Calculated properties

Within LAK on r²SCAN geometries, a Zn atom (neighbours O at 1.91, 1.93, 1.96 and 2.00 Å; nearest metal Ga at 3.10 Å; 7.06 Å from the defect) at an O vacancy holding one H (charge 0; as H on metal; the missing O was bonded to 1 Ga and 3 Zn; nearest metals Zn at 1.7 Å, Zn at 2.0 Å, Ga at 2.2 Å, Zn at 2.3 Å and Ga at 3.3 Å) in amorphous GaZnO_x (Ga/Zn = 1/1) (remark: not checked against measurements; a learned potential made the glass; the isotropic part lacks core polarization; this form is never the stable one in HSE06) is found to have a Fermi contact term a_iso for ⁶⁷Zn of 7.5 MHz, a ⁶⁷Zn hyperfine tensor eigenvalue closest to zero of 6.8 MHz, an intermediate-magnitude principal value of the ⁶⁷Zn hyperfine tensor of 7.1 MHz and a ⁶⁷Zn HFC tensor principal value of greatest magnitude of 8.7 MHz. A Zn atom (neighbours O at 1.91, 1.95, 2.20 and 2.27 Å; nearest metal Zn at 3.15 Å; 2.1 Å from the defect) at an O vacancy (charge +1; the missing O was bonded to 4 Zn; nearest metals Zn at 1.7 Å, Zn at 2.1 Å, Zn at 2.1 Å, Zn at 2.6 Å and Zn at 3.2 Å) in amorphous Ga-Zn oxide (Ga:Zn = 1:2) was studied in LAK on r²SCAN geometries (remark: not checked against measurements; a learned potential made the glass; the isotropic part lacks core polarization; this form is never the stable one in HSE06), where its Fermi contact term a_iso for ⁶⁷Zn equals 113 MHz, its ⁶⁷Zn hyperfine tensor eigenvalue closest to zero equals 108 MHz, its intermediate-magnitude principal value of the ⁶⁷Zn hyperfine tensor equals 109 MHz and its ⁶⁷Zn HFC tensor principal value of greatest magnitude equals 123 MHz. A Zn atom (neighbours O at 1.90, 2.06, 2.09 and 2.10 Å; H at 1.72 Å; nearest metal Zn at 2.86 Å; 1.72 Å from the defect) at interstitial H (charge 0; as H on metal; nearest metals Zn at 1.7 Å, Zn at 2.0 Å, Zn at 2.0 Å, Zn at 2.7 Å and Zn at 3.1 Å) in amorphous InZnO_x (In/Zn = 1/3) was studied in LAK on r²SCAN geometries (remark: a learned potential made the glass; the structure isn't a minimum in HSE06; the isotropic part lacks core polarization; this form is never the stable one in HSE06), where its Fermi contact term a_iso for ⁶⁷Zn equals 32.1 MHz, its ⁶⁷Zn hyperfine tensor eigenvalue closest to zero equals 17.9 MHz, its intermediate-magnitude principal value of the ⁶⁷Zn hyperfine tensor equals 29.3 MHz and its ⁶⁷Zn HFC tensor principal value of greatest magnitude equals 49.0 MHz. Within HSE06 on r²SCAN geometries, a Zn atom (neighbours O at 1.92, 1.92, 1.95 and 2.11 Å; H at 1.70 Å; nearest metal Ga at 2.74 Å; 1.7 Å from the defect) at interstitial H (charge 0; as H on metal; nearest metals Zn at 1.7 Å, Ga at 2.4 Å, Zn at 2.5 Å, Ga at 2.8 Å and In at 3.0 Å) in InGaZnO₄ (amorphous, quench rate = 270 K/ps) (remark: a learned potential made the glass; the structure isn't a minimum in HSE06; the isotropic part lacks core polarization; this form is never the stable one in HSE06) is found to have a Fermi contact term a_iso for ⁶⁷Zn of -43.0 MHz, a ⁶⁷Zn hyperfine tensor eigenvalue closest to zero of -27.4 MHz, an intermediate-magnitude principal value of the ⁶⁷Zn hyperfine tensor of -41.4 MHz and a ⁶⁷Zn HFC tensor principal value of greatest magnitude of -60.2 MHz.